Computed values

ordered Al₀.₂₅Ga₀.₇₅N(010) (Cm, No. 8) (d_slab = 8.0 Å) was studied in PET-MAD-S 1.6 (machine-learned potential), where its surface formation energy equals 2.06 J/m2. Within PBEsol, the neutral V_Zn defect in ordered Mg₀.₈Zn₀.₂O (R3̄m, No. 166) (supercell size: 40 atoms) is found to have a total magnetic moment per cell of 1.998 μ_B and a largest local magnetic moment (spin contribution) of 0.202 μ_B. Within r²SCAN, the (11-20) surface of CsRbF2 (R-3m) (8.4 Å film) is found to have an ionisation energy of 5.51 eV. Within HSE06@PBE, an isolated sheet of Sb₂SeTe₂ (Pm, No. 6) (1L nanosheet) (remark: doubtful) is found to have an ionisation energy of 5.25 eV. When bulk CuZr2 (I4/mmm) is measured, the band gap is 0 eV (a metal, no gap). The (110) surface of CuZr2 (C2/m) (12.0 Å film) was studied in r²SCAN+D3(BJ)-ATM, where its calculated energy band gap equals 0.00 eV. Within LDA, ZrSiS(100) (P4/nmm, No. 129) (d_slab = 8.8 Å) (remark: doubtful: it includes the strain energy of another functional's geometry) is found to have a surface formation energy of 2.00 J/m2. Within MACE-MPA-0+D3(BJ) (machine-learned potential), Ga₃AsN₂ (Cmc2₁, No. 36) is found to have a V/N of 14.4 Å³/atom. Within PBE, NiCoGeSi (P2₁, No. 4) is found to have a mean density of states in a window of roughly ±0.2 eV centred on EF of 0.445 states/eV per atom. PdBeF₆ (R3̄, No. 148) was studied in PBE, where its calculated energy band gap equals 1.44 eV. The (110) surface of B2 RuZr (Pm-3m) (9.1 Å film) was studied in PBEsol, where its avg. NN distance rNN equals 2.722 Å, its separation of the film's two opposite outermost atomic planes equals 6.905 Å and its minimum interatomic distance equals 2.645 Å. Within HSE06@PBE, ordered CdS₀.₅Se₀.₅(112̄0) (P3m1, No. 156) (d_slab = 8.4 Å) is found to have a calculated lowest direct band-gap energy E_dir of 2.595 eV. Measurements on Nb (Im-3m) find a mean surface energy of 2.1 J/m² (high temperature, near melting point). Within MEAM (force field), the (110) surface of Nb (Im-3m) (9.3 Å film) is found to have a surface formation energy of 2.25 J/m2.